When ordered CuS0.5Te0.5 (R3m) is calculated with SevenNet-l3i5 (machine-learned potential), the ΔE_f is -0.11 eV/atom.
When NbZr2N (Immm) is calculated with GGA-PBEsol, the ΔE_f is -0.90 eV/atom.
When Hf1 Se3 (Cmcm) is calculated with HSE06+D3(BJ) (remark: doubtful: it includes the strain energy of another functional's geometry), the ΔE_f is -1.20 eV/atom.
When Co2RhNi2Al5 (P4mm) is calculated with LDA (remark: doubtful: it includes the strain energy of another functional's geometry), the ΔE_f is -0.74 eV/atom.
When Al3 Ni3 Ru1 Ti1 (Amm2) is calculated with SevenNet-l3i5 (machine-learned potential), the ΔE_f is -0.68 eV/atom.
When Hf1 Ni4 Sc1 Si2 (Amm2) is calculated with r²SCAN, the ΔE_f is -0.74 eV/atom.
We ran MACE-MPA-0 (machine-learned potential) on Al4 As2 N1 P1 (P-4m2) (remark: doubtful: it relaxed to a cell whose proportions differ from the given one's by over 8%) and found that its ΔE_f is -0.55 eV/atom.
We ran GGA-PBEsol on Ag1 Al1 Ni1 Ta1 (F-43m) and found that its ΔE_f is 0.01 eV/atom.
We ran HSE06 on C5 Fe1 Se5 (C2/c) (remark: doubtful: it includes the strain energy of another functional's geometry) and found that its ΔE_f is 1.15 eV/atom.
We ran GGA-PBEsol on Ca1 Co1 Mo1 O6 Sr1 (P4_2/m) and found that its ΔE_f is -2.31 eV/atom.
We ran WC on Ga1 Mn1 O3 (P6_3/mmc) (remark: doubtful: it includes the strain energy of another functional's geometry) and found that its ΔE_f is -1.62 eV/atom.
We ran vdW-DF2 on Cd1 Hg3 Te5 Zn1 (R3m) and found that its ΔE_f is -0.16 eV/atom.
We ran PET-MAD-S 1.6 (machine-learned potential) on V2Au3 (I4/mmm) and found that its ΔE_f is 0.00 eV/atom.
We ran vdW-DF2 on Ba6Pt5O15 (R32) and found that its ΔE_f is -1.89 eV/atom.
When RhCu7 (Fm-3m) is calculated with GGA-PBEsol, the ΔE_f is 0.01 eV/atom.
When ScIn3S6 (R32) (R32 order with 50% unlike pairs) is calculated with PET-MAD-S 1.6 (machine-learned potential), the ΔE_f is -1.11 eV/atom.
When BaPdSn2 (Cmcm) is calculated with GGA-PBEsol, the ΔE_f is -0.74 eV/atom.
In the lab, K2 O1 (Fm-3m) shows a formation enthalpy of -1.2489 eV/atom (constant-enthalpy free-energy fit from 298 K). We ran rev-vdW-DF2 on K2 O1 (R-3m) and found that its ΔE_f is -1.14 eV/atom.
We ran r²SCAN on MnBPb (P21/m) (remark: doubtful: the cells may be in different spin or electronic states, so their differences needn't come from the stated change) and found that its ΔE_f is 0.19 eV/atom.
When Au1 La1 O2 (Pnnm) is calculated with MACE-MPA-0 (machine-learned potential), the ΔE_f is -2.17 eV/atom.
When Cr2 P1 (Fm-3m) is calculated with r²SCAN (remark: doubtful), the ΔE_f is -0.14 eV/atom.
We ran MS-B86bl on Mo1 Rh8 (I4/mmm) (remark: doubtful: it includes the strain energy of another functional's geometry) and found that its ΔE_f is -0.13 eV/atom.
We ran r²SCAN+D3(BJ) on Mo2 S8 Ta1 W1 (Cm) and found that its ΔE_f is -1.08 eV/atom.
We ran GGA-PBEsol on UMn2 (Fd-3m) (remark: doubtful) and found that its ΔE_f is -0.04 eV/atom.